Within r2SCAN, CsTl2CdF5 [Immm] is found to have a volume of 21 Å³/atom.
Within HSE06, triclinic C₃₆H₁₂F₄N₄ [No. 2] is found to have a calculated minimum direct band gap of 0.79 eV and a calculated energy gap including spin-orbit interaction of 0.77 eV.